Computed values

GW (G0W0@r2SCAN) run on tetragonal scheelite bismuth vanadate, under uniaxial strain of +2% in the [001] direction finished: calculated Eg^dir = 3.573 eV
DFT (PBEsol) run on Sc2In2GaN5 in C2/m finished: calculated Eg^dir = 1.560 eV